tetragonal HfFe2B2 in I4/mmm by PBEsol+DMFT → calculated Eg 0.00 eV
orthorhombic FeIr2Co in Pmmn, +1% equibiaxial strain in (001) by SevenNet-0 (machine-learned potential) → volume 12.9 Å³ per atom
Fe4N3 in I4/mmm, spins ferromagnetic by r2SCAN (remark: doubtful: it includes the strain energy of another functional's geometry) → formation enthalpy 0.16 eV per atom
L21 TiCo2Al by r2SCAN → volume 12.2 Å³ per atom